A neutral vacant Hg site (Va_Hg) (site 2 of 4) in CdHg4Zn3S8 in P3m1 (48-atom supercell, referenced to the pure elements) was studied in HSE06 (remark: doubtful: it includes the strain energy of another functional's geometry), where its formation energy E_f equals 3.17 eV.
A neutral Co antisite on the Ni site (Co_Ni) in NiCo2Te4 in I41/amd (28-atom supercell, referenced to the pure elements) was studied in optB86b-vdW (remark: doubtful: it includes the strain energy of another functional's geometry), where its formation energy E_f equals 0.52 eV.